When YZrCo6B4 in P6/mmm is calculated with AM05 (remark: doubtful: it includes the strain energy of another functional's geometry), the energy of mixing ΔE$_{mix}$ (reference states: YCo$_3$B$_2$ and ZrCo$_3$B$_2$, both in space group P6/mmm) is 6.781 meV per atom.